Calculated properties

hydroxylated α-Al2O3 (0001) facet with bridge-bonded OH at a surface concentration of 15.3/nm², surface O atom (bonded to 2 Al, and to Si of the adsorbate; level with the adsorbate-free surface's top heavy atom; one of 2 alike) beside the adsorbed product of the step O-H* + O-SiHCl2* → (O)2SiHCl* + HCl (earlier: SiHCl3 binds at O-H and loses Cl as HCl), adsorption density 0.73 nm⁻²
functional: r²SCAN ΔSCF on r²SCAN+rVV10 geometries
remark: its lab check passed, but had no case like this; the product may have lower forms
core-level O 1s binding energy (from the vacuum level of the adsorbate-free surface, calibrated to one measured line): 535.14 eV
core-level O 1s binding-energy shift (relative to the substrate's own line): 0.90 eV
initial-state part of the O 1s shift (relative to the substrate's own line): 0.53 eV
final-state (screening) part of the O 1s shift (relative to the substrate's own line): 0.37 eV

adatom-reconstructed clean Ge(111)-2×2, reaction InCl3(g) → InCl2* + Cl* (dissociative adsorption; InCl2 goes to the Ge rest atom and Cl to the Ge adatom) at an adatom and the nearest rest atom (bare Ge and bare Ge), 1.66 nm² simulation cell
functional: r²SCAN+rVV10
remark: this method missed its lab check on barriers; the saddle may be that of another motion
activation barrier (from the adsorbed state): 0.36 eV
transition-state energy (relative to the separated reactants): -1.72 eV
reverse barrier: 0.01 eV

bond-breaking step HCHO* → CH2* + oxygen adatom on ruthenium (0001) with a preadsorbed C2H5 density of 5.9 nm⁻², periodic surface cell of 1.02 square nanometres
functional: harmonic transition-state theory on optB88-vdW//rev-vdW-DF2
remark: the same calculation in rev-vdW-DF2 missed its lab check on clean surfaces' barriers; the layer rearranges into a higher form than its reference, and a lower one may exist
log10 of the backward rate constant in s⁻¹ (300 °C, per site at unit coverages): -2.9

borosilicate glass with an atomic ratio B:Si = 4:15 (modeled as Si30B8O72), reaction B-O + H2 → B-H + H-O of one molecule with one B-O bond, local environment of one typical 1.37 Å bond: 3 O around the attacked B, 1 B and 1 Si around the departing O, with a 118° bond angle at the latter
functional: r²SCAN on r²SCAN+rVV10 geometries
remark: the same calculation in r2SCAN+rVV10 missed its lab check on reaction energies; the glass is a bond-switching model; the attacked bond doesn't fully break
reaction energy (from the free gas and the empty glass, negative if favourable): 1.09 eV